We ran WC on Rh substituting for Ag in chalcopyrite silver indium telluride (substitution level 1/10) (remark: doubtful: the moment doesn't fit the electron count, so bands are partly filled on this k-mesh) and found that its calculated gap between filled and empty levels is 0.000 eV.

When Hf substituting for Mo in wolframite-type NiMoO4 (P2/c) (1 in 4) is calculated with HISS (remark: not the ground state), the calculated gap between filled and empty levels is 0.727 eV, the net spin moment of the cell is 6 μB and the largest spin moment on one atom is 1.704 μB.

When the neutral S vacancy (site 3 of 5) in trigonal ordered Hf0.8Ti0.2S2 (No. 164) (supercell size: 45 atoms) is calculated with rVV10, the calculated gap between filled and empty levels is 0.000 eV.

We ran LDA on Sb substituting for Te (site 2 of 7) in monoclinic Cd3Hg3MgTe7 (No. 8) (substitution level 1/21) and found that its calculated gap between filled and empty levels is 0.000 eV.

We ran PBE0-1/3 on a neutral As-on-Al antisite (site 1 of 3) in Ga4Al3As6Sb (Cm) (56-atom cell) and found that its calculated gap between filled and empty levels is 1.287 eV, its net spin moment of the cell is 0.000 μB and its largest spin moment on one atom is 0.000 μB.

We ran GAM on Rh substituting for Si in chalcopyrite MgSiP2 (I-42d) (1 in 10) and found that its calculated gap between filled and empty levels is 0.000 eV.

When Sn substituting for Ga (site 1 of 8) in Ga8P2As3Sb3 (Pm) (1 in 16) is calculated with r2SCAN, the calculated gap between filled and empty levels is 0.000 eV.

We ran LDA on a neutral O self-interstitial in rhombohedral ordered Mg0.5Zn0.5In2O4 (No. 160) (supercell size: 28 atoms) and found that its calculated gap between filled and empty levels is 0.208 eV.